First-principles data

| crystal | space group | functional | result |
|---|---|---|---|
| BiGaSr | No. 62 | r2SCAN+rVV10 | modulus of the gallium nuclear quadrupole coupling e²Qq/h 25.5 MHz; highest nuclear quadrupole resonance frequency of gallium 13.6 MHz; electric field gradient (EFG) V<sub>zz</sub> at bismuth nuclei 65.3 ×10²¹ V/m²; η of the EFG at Bi 0.31; modulus of the bismuth nuclear quadrupole coupling e²Qq/h 666 MHz; highest nuclear quadrupole resonance frequency of bismuth 110 MHz |
| CaB<sub>2</sub>F<sub>8</sub> | No. 15 | r2SCAN | modulus of the boron nuclear quadrupole coupling e²Qq/h 0.075 MHz; highest nuclear quadrupole resonance frequency of boron 0.039 MHz |